DFT results

- substitutional C on the Si site near the SiO₂/4H-SiC(11-20) interface, at a depth of 2.0 Å in amorphous SiO₂ from interface 2, with 1 C and 3 O nearest neighbors: TASK (remark: one site in one model; one charge is only metastable; includes a wider rearrangement of the stack; its depth differs with its charge; the same calculation in HSE06 missed its lab check) (+2/+1) charge transition level above the VBM of 4H-SiC -1.49 eV